First-principles data

- the gas-phase dissociative ionization e⁻ + HfOI2 → HfI2 + O⁺ + 2 e⁻: ωB97M-V//ωB97X-D3(BJ) (remark: not checked against measurements; spin-contaminated) thermochemical threshold energy at 0 K 21.11 eV
- gas-phase EI fragmentation SnS₂ + e⁻ → [SnS]⁺ + S + 2e⁻: ωB97M-V//ωB97X-D3(BJ) (remark: not checked against measurements) thermochemical threshold energy at 0 K 11.43 eV
- gas-phase dissociative electron attachment e⁻ + BMe2(NEtMe) → BMe2⁻ + NEtMe: PBE0-D3(BJ)//ωB97X-D3(BJ) (remark: not checked against measurements) thermochemical threshold energy at 0 K 5.17 eV
- gas-phase electron-impact dissociative ionization CH₃CF₂ + e⁻ → F⁺ + CH₃CF + 2e⁻, parent molecule: 1,1-difluoroethyl radical: PBE0-D3(BJ)//ωB97X-D3(BJ) (remark: not checked against measurements) thermochemical threshold energy at 0 K 22.29 eV
- gas-phase electron-impact dissociative ionization NH₂OH + e⁻ → H⁺ + H₂NO + 2e⁻, parent molecule: hydroxylamine: ωB97M-V//ωB97X-D3(BJ) thermochemical threshold energy at 0 K 16.60 eV
- gas-phase dissociative electron attachment e⁻ + ZrCl3(dmp) → ZrCl3⁻ + dmp, dmp: 3-dimethylaminopropyl: r2SCAN-D4//ωB97X-D3(BJ) (remark: not checked against measurements; a ground state's spin is unsure) thermochemical threshold energy at 0 K 2.23 eV
- gas-phase dissociative electron attachment e⁻ + GaCl3(NHMe2) → GaCl2(NHMe2) + Cl⁻: B2GP-PLYP-D3(BJ)//ωB97X-D3(BJ) (remark: not checked against measurements) thermochemical threshold energy at 0 K 1.04 eV
- dissociative ionization of gaseous SnH₂(NH₂)₂ to SnH₂(NH₂)⁺ + NH₂ + 2e⁻ by electron impact: B2GP-PLYP-D3(BJ)//ωB97X-D3(BJ) (remark: not checked against measurements) thermochemical threshold energy at 0 K 9.99 eV
- gas-phase dissociative electron attachment e⁻ + (SiMe2OMe)2O → CH3Si(O)(CH3)OSi(CH3)2OCH3 + CH3⁻, parent molecule: 1,3-dimethoxytetramethyldisiloxane: PBE0-D3(BJ)//ωB97X-D3(BJ) (remark: not checked against measurements) thermochemical threshold energy at 0 K 3.92 eV
- gas-phase dissociative ionization e⁻ + AlMe2(O2CH) → AlMe2 + O2CH⁺ (rearranged) + 2 e⁻: r2SCAN-D4//ωB97X-D3(BJ) (remark: not checked against measurements) thermochemical threshold energy at 0 K 13.46 eV
- gas-phase dissociative electron attachment e⁻ + iPr-fmd → (CH3)2CHNCH + NiPr⁻, parent molecule: the neutral radical of the N,N'-diisopropylformamidinato ligand: B2GP-PLYP-D3(BJ)//ωB97X-D3(BJ) (remark: not checked against measurements) thermochemical threshold energy at 0 K 3.24 eV
- the gas-phase dissociative electron attachment e⁻ + H3PO4 → HOPO2OH + H⁻, parent molecule: phosphoric acid: PBE0-D3(BJ)//ωB97X-D3(BJ) (remark: not checked against measurements) thermochemical threshold energy at 0 K 3.99 eV
- gas-phase dissociative ionization e⁻ + InBr3(SMe2) → InBr3 + Me2S⁺ + 2 e⁻: B2GP-PLYP-D3(BJ)//ωB97X-D3(BJ) (remark: not checked against measurements) thermochemical threshold energy at 0 K 9.69 eV
- gas-phase dissociative ionization e⁻ + SiCl(NHMe) → SiCl⁺ + NHMe + 2 e⁻: B2GP-PLYP-D3(BJ)//ωB97X-D3(BJ) (remark: not checked against measurements) thermochemical threshold energy at 0 K 11.55 eV
- gas-phase dissociative ionization e⁻ + CoCp(CO)(PH3) → Co(CO)(PH3) + Cp⁺ + 2 e⁻: B2GP-PLYP-D3(BJ)//ωB97X-D3(BJ) (remark: not checked against measurements; spin-contaminated) thermochemical threshold energy at 0 K 11.91 eV
- gas-phase dissociative ionization e⁻ + ZrEtCl3 → ZrEtCl2 + Cl⁺ + 2 e⁻: PBE0-D3(BJ)//ωB97X-D3(BJ) (remark: not checked against measurements) thermochemical threshold energy at 0 K 17.99 eV
- the gas-phase dissociative ionization e⁻ + GaMe2(OSiMe3) → GaMe(OSiMe3)⁺ + CH3 + 2 e⁻: r2SCAN-D4//ωB97X-D3(BJ) (remark: not checked against measurements) thermochemical threshold energy at 0 K 9.31 eV
- gas-phase electron-impact dissociative ionization NbF₅(C₂H₄) + e⁻ → F⁺ + NbF₄(C₂H₄) + 2e⁻: ωB97M-V//ωB97X-D3(BJ) (remark: not checked against measurements) thermochemical threshold energy at 0 K 22.53 eV
- gas-phase ion-pair formation e⁻ + ZnEtI → ZnI⁻ + C2H5⁺ + e⁻: B2GP-PLYP-D3(BJ)//ωB97X-D3(BJ) (remark: not checked against measurements) thermochemical threshold energy at 0 K 8.57 eV
- the gas-phase dissociative electron attachment e⁻ + SnI4 → SnI3⁻ + I: r2SCAN-D4//ωB97X-D3(BJ) (remark: not checked against measurements) thermochemical threshold energy at 0 K -1.61 eV
- gas-phase dissociative electron attachment e⁻ + SiF3(OtBu) → SiF3⁻ + OtBu: r2SCAN-D4//ωB97X-D3(BJ) (remark: not checked against measurements) thermochemical threshold energy at 0 K 3.03 eV
- the gas-phase dissociative electron attachment e⁻ + BMe3 → BMe2 + CH3⁻: ωB97M-V//ωB97X-D3(BJ) (remark: not checked against measurements) thermochemical threshold energy at 0 K 4.43 eV
- gas-phase dissociative electron attachment e⁻ + AsMe2(iPr) → AsMe2 + iPr⁻: PBE0-D3(BJ)//ωB97X-D3(BJ) (remark: not checked against measurements) thermochemical threshold energy at 0 K 2.83 eV
- gas-phase dissociative electron attachment e⁻ + ZnCl2(PMe3) → ZnCl2⁻ + PMe3: PBE0-D3(BJ)//ωB97X-D3(BJ) (remark: not checked against measurements) thermochemical threshold energy at 0 K -0.01 eV